Computed values

[r2SCAN meta-GGA] tetragonal calcium lead selenide (Ca3PbSe4) [P4/mmm]: calculated density = 4.908 g/cm³, average nearest-neighbor distance = 2.977 angstrom, cell length a = 4.253 angstrom, cell length c = 12.04 angstrom, average of the 6 shortest interatomic distances from the Pb site = 3.027 angstrom
[HSE06 hybrid DFT] Y4GaAlN6 [C2/m], on the lattice of Y4GaScN6: average nearest-neighbor distance = 2.255 angstrom, average of the 6 shortest interatomic distances from the Al site = 2.237 angstrom